{"compound": "non-crystalline SiO2 with 4.1 surface OH groups per square nanometer", "system": "reaction O-H* + MoF6 → O-MoF5* + HF at a full inhibitor layer of bis(dimethylamino)dimethylsilane (bound by SiMe2(NMe2)2 + H* → SiC4H12N* + C2H7N; 2.1 per nm²), less one molecule per cell,, simulation cell cross-section 1.45 nm²", "method": "r2SCAN+rVV10", "remark": "one patch of a glass that a learned potential made; the reference layer relaxed to a lower form; the slab has a lower form", "H–F distance between the reacting atoms in the transition state [Å]": 1.06, "Mo–O distance between the reacting atoms in the transition state [Å]": 2.07, "O–H distance between the reacting atoms in the transition state [Å]": 1.29, "Mo–F distance between the reacting atoms in the transition state [Å]": 2.24}